DFT results

When an ordered Cd0.2Hg0.8Se0.2Te0.8(100) slab [Imm2, no. 44] (9.1 Å film) is calculated with DFT (r2SCAN), the electron affinity (EA) is 4.39 eV.
We ran DFT (PBEsol) on a tellurium dopant on a bromine site (Te_Br) (site 1 of 2) in Pb2TlKBr6 [R3, no. 146] (1 in 18) and found that its net spin magnetisation per cell is 1 μ_B and its largest local magnetic moment (spin contribution) is 0.376 μ_B.
We ran DFT (r2SCAN) on Ta7Mo [P-1] and found that its near-Fermi-level density of states (DOS, window half-width ≈ 0.4 eV) is 1.156 states/eV per atom.
We ran vdW-DF2 on a neutral phosphorus antisite on the arsenic site (P_As) in Fr2AsP2 [Fmmm, no. 69] (30-atom cell) and found that its calculated largest energy gap near the Fermi level is 0.579 eV and its calculated E_LUMO − E_HOMO is 0.579 eV.
We ran vdW-DF2 on Mg3CaB16 [Pm, no. 6] and found that its reciprocal of the direction-averaged inverse hole effective mass is 0.381 mₑ and its MgB4–CaB4 mixing energy (Pnma endmembers as reference) is 18.86 meV atom⁻¹.
We ran hybrid DFT (HSE06) on a W5Ta4Ti(110) slab [P4/mmm, no. 123] (6.8 Å film) and found that its calculated Eg is 0.00 eV.
When a neutral O interstitial in YSO [Cmce] (36-atom cell) is calculated with hybrid DFT (HSE06), the calculated largest energy gap near the Fermi level is 2.329 eV and the calculated E_LUMO − E_HOMO is 2.329 eV.
When Ga3Pd2Y3Ge [P-62m, no. 189] is calculated with SCAN+rVV10, the near-Fermi-level density of states (DOS, window half-width ≈ 0.2 eV) is 0.321 states/eV per atom.